wolframite-type VInO4 (space group P2/c, no. 13) ((100) biaxial strain, ε∥ = +2%, ε⊥ = 0) was studied in DFT-HSE06, where its calculated direct gap Eg,dir equals 2.910 eV.